1. Ba2O6TiZr (P4/mmm, No. 123), under biaxial strain of +2% in the (110) plane, other dimensions fixed: PET-OMat-S+D3(BJ) (machine-learned potential) strain energy 12.74 meV per atom, direction-averaged in-plane stress σip (positive for tension) 6.961 GPa
2. Al4NiPt3 (R3, No. 146), ε_[1-100] = +1%, uniaxial: GGA-PBEsol (remark: doubtful) electronic DOS in a window of about ±0.2 eV centered on the Fermi energy 0.193 states/eV per atom
3. CdMgTe2 (R3m, No. 160): PET-OMAD-S (machine-learned potential) formation energy from the elements -0.6 eV/atom
4. CNTaTi (R3m, No. 160), P = 4 GPa: GGA-PBEsol electronic DOS in a window of about ±0.2 eV centered on the Fermi energy 0.310 states/eV per atom, mean magnitude of the group velocity on the Fermi surface 7.204 10⁵ m/s